Compound  Space group  Functional  Average volume per atom [Å^3/atom]
Ca2Pd3SnGe4  P-4m2  r2SCAN meta-GGA  20
monoclinic Y4Te3Se4  C2/m, No. 12  r²SCAN+rVV10  30
Co5Zn4  I4/mmm  r2SCAN meta-GGA  12
tetragonal Y2CuAu4Ga3  P-4m2, No. 115  r2SCAN meta-GGA  19
triclinic C12H10N2O4S  P-1, No. 2  r²SCAN+rVV10  10
CaPd4Sn12  Im-3  r2SCAN meta-GGA  25
tetragonal Sc2NiRu  P4/mmm, No. 123  r2SCAN meta-GGA  16
hexagonal LaIr4Ga  P6/mmm, No. 191  r2SCAN meta-GGA  18
trigonal SrMgAl2Ge2  P-3m1, No. 164  r2SCAN meta-GGA  22
CaPdPt3B  P6/mmm  r2SCAN meta-GGA  16
hexagonal CoSn  P63/mmc, No. 194  r2SCAN meta-GGA  17
RhSn4  I41/acd  r2SCAN meta-GGA  23